[PET-OMAD-S+D3(BJ) (machine-learned potential)] La5YO9 (P3m1) (remark: doubtful: it relaxed to a cell whose proportions differ from the given one's by over 8%; without LO-TO splitting): top zone-centre optical mode = 511 cm-1